surface of dried amorphous SiO2, with exposed Si atoms under strain and 1.4 free OH per square nanometre, F atom (in FXe; bonded to Xe; accepting an H bond from O) of reacted XeF2 (split into FXe (on O) and F (on Si)), adsorbate coverage of 0.69 per nm² by r2SCAN ΔSCF on r2SCAN+rVV10 geometries (remark: its lab check passed, but had no case like this; one small patch, and a learned potential made the glass; the surface is metastable, as it has a lower form; other products may be lower) -> core-level F 1s binding energy (from the vacuum level of the adsorbate-free surface, calibrated to one measured line) 690.22 eV
hydroxylated monoclinic HfO2(-111), with 2.3 terminal OH and 2.3 bridging OH per nm², Sn atom (in C8H25N4Sn; bonded to 4 N, and to 2 O of the surface) of reacted Sn(NMe2)4 (turned into C8H25N4Sn (with H from the slab, on Hf and O)), coverage 0.76 per nm² by r2SCAN ΔSCF on r2SCAN+rVV10 geometries (remark: its lab check passed, but had no case like this; its calibration, in a metal, may not carry over; other products may be lower) -> core-level Sn 3d5/2 binding energy (from the vacuum level of the adsorbate-free surface, calibrated to one measured line) 491.95 eV